Computed values

Ag2SiS3 (Cc), -2% uniaxial strain along [010]; AM05; energy relative to the unstrained cell: 1.544 meV/atom; uniaxial stress, positive in tension: -1.176 GPa
BaHBrCl (Pm), under biaxial strain of +1% in the (001) plane, other dimensions fixed; MACE-MPA-0 (machine-learned potential); energy relative to the unstrained cell: 1.089 meV/atom; mean in-plane stress, positive in tension: 0.614 GPa
Mo (Im-3m), +1.5% uniaxial strain along [001]; EAM (force field); energy relative to the unstrained cell: 3.941 meV/atom; uniaxial stress, positive in tension: 5.350 GPa
SiTe2 (I-42d), +1.6% [001] uniaxial strain; LDA (remark: doubtful: it relaxed to a cell whose proportions differ from the given one's by over 8%); energy relative to the unstrained cell: 0.150 meV/atom; uniaxial stress, positive in tension: 0.052 GPa
Sc2Sr3O6 (I4/mmm), biaxially strained by -1.2% in the (001) plane; SevenNet-l3i5 (machine-learned potential); energy relative to the unstrained cell: 2.858 meV/atom; mean in-plane stress, positive in tension: -2.497 GPa
chalcopyrite InAgSe2, biaxially strained by +0.5% in the (110) plane; AM05; energy relative to the unstrained cell: 0.311 meV/atom; mean in-plane stress, positive in tension: 0.381 GPa
RhPt2Zn (Cmmm), -1.5% biaxial strain in the (001) plane; r2SCAN (remark: doubtful); energy relative to the unstrained cell: 9.186 meV/atom
BC8 Si, +2.4% [111] uniaxial strain, lateral dimensions fixed; PET-MAD-S 1.6 (machine-learned potential); energy relative to the unstrained cell: 5.715 meV/atom; uniaxial stress, positive in tension: 4.045 GPa
GeSi5 (Imm2), -2.25% uniaxial strain along [010]; PBEsol; energy relative to the unstrained cell: 5.185 meV/atom; uniaxial stress, positive in tension: -3.627 GPa
Zn2OS (I-42d), biaxially strained by -2.4% in the (100) plane; r2SCAN; energy relative to the unstrained cell: 5.732 meV/atom; mean in-plane stress, positive in tension: -2.603 GPa
ordered Sc0.25Ga0.25Al0.5N (Pmm2), biaxially strained by +1% in the (001) plane; mBEEF; energy relative to the unstrained cell: 1.344 meV/atom; mean in-plane stress, positive in tension: 2.103 GPa
tetragonal perovskite NbKO3, -2% [001] uniaxial strain; SevenNet-l3i5 (machine-learned potential); energy relative to the unstrained cell: 1.615 meV/atom; uniaxial stress, positive in tension: -2.031 GPa
ordered Ge0.3Si0.7 (Imm2), +1% [010] uniaxial strain; r2SCAN; energy relative to the unstrained cell: 1.055 meV/atom; uniaxial stress, positive in tension: 1.613 GPa
ordered In0.5Ga0.5N (R-3m), under biaxial strain of +1.6% in the (10-10) plane, other dimensions fixed; LAK; energy relative to the unstrained cell: 7.503 meV/atom; mean in-plane stress, positive in tension: 6.718 GPa
In2BP3 (I-4m2), under biaxial strain of -1.5% in the (001) plane, other dimensions fixed; PET-MAD-S 1.6 (machine-learned potential); energy relative to the unstrained cell: 5.369 meV/atom; mean in-plane stress, positive in tension: -2.916 GPa
MgO2 (Pa-3), -1% biaxial strain in the (001) plane; r2SCAN+rVV10; energy relative to the unstrained cell: 2.165 meV/atom; mean in-plane stress, positive in tension: -3.305 GPa